r²SCAN molecular dynamics predicts that the Ge recoil in germanium in Fd-3m, #227 (PKA coordinated by 4 Ge, 144-atom supercell, 0 K, recoil direction [-1 -0.52 -0.09], 43° from the direction to a bonded neighbor, impact parameter 1.2 Å with the Ge atom 3.8 Å ahead) (remark: not checked against measurements) has a displacement threshold T_d for residual damage of any type of 16.4 eV and an E_d (Frenkel defect, not necessarily of the primary knock-on atom) of 16.4 eV.